First-principles data

aqueous [Ce(C5H8NO2)(H2O)7]²⁺, tricapped trigonal prismatic, doublet, ligand bound by 1 amine N and 1 carboxyl O; ligand, in any protonation state: L-prolinate / B3LYP-D4/C-PCM with no outer waters / distance from the Ce center to the coordinated carboxyl oxygen 2.436 Å / length of the bond between Ce and the amine N of the ligand 2.650 Å / length of the shortest Ce–OH₂ bond 2.623 Å / largest Ce–Ow bond distance 2.651 Å